Calculated properties

Formula & Symmetry & System & Method & Remark & Result \\
\hline
RuVNb$_{4}$(101) surface & No. 123 & 9.0 Å film & GGA-PBEsol & - & average DOS within approximately ±0.2 eV of the Fermi level 0.924 states/eV per atom \\
NiPt$_{5}$GeSi$_{2}$(010) surface & No. 38 & 17.3 Å film & r2SCAN+rVV10 & - & average DOS within approximately ±0.2 eV of the Fermi level 0.237 states/eV per atom \\
Pd5Au4Bi & P4/mmm & (110) surface, 9.5 Å film & WC & - & average DOS within approximately ±0.2 eV of the Fermi level 0.545 states/eV per atom \\
CoScC$_{2}$ & - & slab cut parallel to the (100) plane, about 12 Å thick & r²SCAN & - & average DOS within approximately ±0.2 eV of the Fermi level 0.241 states/eV per atom \\
SnCuSb(11$\bar{2}$0) surface & No. 156 & 4.0 Å film & r²SCAN & doubtful & average DOS within approximately ±0.2 eV of the Fermi level 0.589 states/eV per atom \\
HfNbSn & I4/mmm & (001) surface, 15.2 Å film & vdW-DF-cx & - & average DOS within approximately ±0.2 eV of the Fermi level 0.534 states/eV per atom \\
In$_{2}$PtCa$_{8}$(001) surface & No. 12 & 20.2 Å film & r2SCAN+SOC & - & average DOS within approximately ±0.2 eV of the Fermi level 0.852 states/eV per atom \\
ZnNi$_{4}$Sc$_{5}$(110) surface & No. 123 & 6.7 Å film & GGA-PBEsol & doubtful & average DOS within approximately ±0.2 eV of the Fermi level 0.782 states/eV per atom \\
Sc4TiO4Se4 & C2/m & (100) surface, 13.1 Å film & AM05 & - & average DOS within approximately ±0.2 eV of the Fermi level 0.171 states/eV per atom \\
TiTa2Ru4Al & P4/mmm & (110) surface, 8.7 Å film & GGA-PBEsol & - & average DOS within approximately ±0.2 eV of the Fermi level 0.581 states/eV per atom \\
Zr2NiCu & P21/m & (100) surface, 9.9 Å film & vdW-DF3-opt2 & - & average DOS within approximately ±0.2 eV of the Fermi level 1.025 states/eV per atom \\
HfNbAu & P4/nmm & (100) surface, 6.8 Å film & MS0 & - & average DOS within approximately ±0.2 eV of the Fermi level 0.974 states/eV per atom \\
Ga$_{4}$PdLa(110) surface & No. 63 & 8.3 Å film & GGA-PBEsol & doubtful & average DOS within approximately ±0.2 eV of the Fermi level 0.533 states/eV per atom \\
InPt$_{2}$Ca$_{2}$(010) surface & No. 15 & 11.3 Å film & HISS & - & average DOS within approximately ±0.2 eV of the Fermi level 0.357 states/eV per atom \\
WFe5Al4 & P4/mmm & (101) surface, 5.6 Å film & r²SCAN & - & average DOS within approximately ±0.2 eV of the Fermi level 0.568 states/eV per atom; spin polarization ratio near the Fermi energy -6.23 %; largest on-site spin moment 3.063 μ_B \\
Rh$_{4}$MgSe$_{8}$(001) surface & No. 216 & 5.2 Å film & GGA-PBEsol & - & average DOS within approximately ±0.2 eV of the Fermi level 0.710 states/eV per atom \\
Ta3WMo2 & P4/mmm & (110) surface, 9.0 Å film & HSE & - & average DOS within approximately ±0.2 eV of the Fermi level 0.632 states/eV per atom \\
ScHfN2 & P4/mmm & (110) surface, 9.0 Å film & r²SCAN & - & average DOS within approximately ±0.2 eV of the Fermi level 0.184 states/eV per atom \\
TaWVC$_{3}$(11$\bar{2}$0) surface & No. 156 & 7.6 Å film & rev-vdW-DF2 & - & average DOS within approximately ±0.2 eV of the Fermi level 0.461 states/eV per atom \\
In$_{3}$Cu$_{2}$RhMg$_{3}$(10$\bar{1}$0) surface & No. 189 & 19.7 Å film & SOGGA & - & average DOS within approximately ±0.2 eV of the Fermi level 0.370 states/eV per atom \\
NiCaPN(100) surface & No. 129 & 10.9 Å film & HSEsol & - & average DOS within approximately ±0.2 eV of the Fermi level 0.258 states/eV per atom \\
Sc$_{2}$Te & - & slab cut parallel to the (100) plane, about 8 Å thick & DFT-LDA & - & average DOS within approximately ±0.2 eV of the Fermi level 1.427 states/eV per atom \\
CuNiLaSi$_{2}$(100) surface & No. 129 & 4.1 Å film & r2SCAN+rVV10 & - & average DOS within approximately ±0.2 eV of the Fermi level 0.390 states/eV per atom \\
Nb$_{2}$TaGe$_{2}$(100) surface & No. 127 & 10.2 Å film & GGA-PBEsol & - & average DOS within approximately ±0.2 eV of the Fermi level 0.565 states/eV per atom \\
SrAuAg2 & R3m & - & HSE & - & average DOS within approximately ±0.2 eV of the Fermi level 0.276 states/eV per atom; mean Fermi velocity ⟨v$_{F}$⟩ 9.358 10⁵ m/s \\
InIr$_{4}$Se$_{8}$(001) surface & No. 216 & 10.6 Å film & HSE & - & average DOS within approximately ±0.2 eV of the Fermi level 0.457 states/eV per atom \\
GaZnMg$_{4}$ & - & slab cut parallel to the (110) plane, about 12 Å thick, with Si for the outermost Ga & GGA-PBEsol & doubtful & average DOS within approximately ±0.2 eV of the Fermi level 0.374 states/eV per atom \\
Ni$_{2}$Y$_{3}$Si$_{2}$ & No. 71 & - & GGA-PBEsol & - & average DOS within approximately ±0.2 eV of the Fermi level 0.825 states/eV per atom \\
NiHf$_{2}$ & No. 140 & - & MS2 & - & average DOS within approximately ±0.2 eV of the Fermi level 1.003 states/eV per atom \\
CuSn4 & P4/nbm & - & optB86b-vdW & - & average DOS within approximately ±0.2 eV of the Fermi level 0.441 states/eV per atom \\
ReMoS$_{3}$Se & No. 10 & 2D sheet, 3 layers & DFT-LDA & - & average DOS within approximately ±0.2 eV of the Fermi level 0.501 states/eV per atom \\
W$_{2}$NbSi$_{6}$ & No. 139 & - & GGA-PBEsol & - & average DOS within approximately ±0.2 eV of the Fermi level 0.218 states/eV per atom; G$_{Hill}$ 175.9 GPa; VRH Young's modulus 415.0 GPa; C$_{11}$ 362.6 GPa; C$_{12}$ 154.1 GPa; C$_{13}$ 102.9 GPa \\